Simulation summary

According to r2SCAN, ScSnO2F (P4mm) has an EFG Vzz (Sc) of 3.52 ×10²¹ V/m², a ηQ(Sc) of 0.00, a magnitude of the Sc quadrupole coupling constant of 18.7 MHz, a highest pure quadrupole resonance frequency of scandium of 4.01 MHz, an EFG Vzz (Sn) of -13.4 ×10²¹ V/m² and a ηQ(Sn) of 0.00.

At the r2SCAN shifted to the HSE06 gap level, CsPb2O4 (R3m) shows a n(E ⊥ c) at 589 nm of 2.16 and a refractive index for 589 nm light polarised parallel to the c-axis of 2.14.